DFT-PBE gives the (010) face of HfSnO4 in #11 (t_film = 5.2 Å) an electron affinity of 4.57 eV. DFT (LDA) predicts that the (11-20) face of In2NP in #156 (t_film = 5.7 Å) has an electron affinity of 4.90 eV. DFT-PBEsol predicts that the (10-10) face of CsInI2 in #164 (t_film = 9.0 Å) has an electron affinity of 2.69 eV. DFT-r2SCAN gives the (11-20) face of ordered Sn0.5Ge0.25Si0.25 in #160 (hydrogen-terminated film, 6.4 Å thick) an electron affinity of 3.55 eV. revTPSS gives the (110) face of chalcopyrite LISe (t_film = 6.3 Å) an electron affinity of 3.74 eV. DFT (LDA) predicts that the (110) face of chalcopyrite zinc tin antimonide (t_film = 4.4 Å) has an electron affinity of 4.52 eV. DFT-r2SCAN gives the (110) surface of Ba2YTaO6 in Fm-3m (9.0 Å film) an electron affinity of 2.78 eV. DFT-PBE predicts that the (010) surface of GeSiN2O in Cc (5.7 Å film) has an electron affinity of 4.38 eV. PBE+D3(BJ) gives a two-dimensional crystal of Bi2Te2Se in #166 (2-layer) an electron affinity of 4.55 eV. DFT-r2SCAN predicts that a two-dimensional crystal of Ge2Sb4SeTe7 in #8 (number of layers: 1) (remark: doubtful) has an electron affinity of 4.18 eV. PBE+D3(BJ) gives a sheet of AsPS3 in P21/c (2 layers) an electron affinity of 3.89 eV. DFT-PBEsol gives the (100) face of rutile-type cobalt difluoride (t_film = 6.9 Å) an electron affinity of 5.66 eV.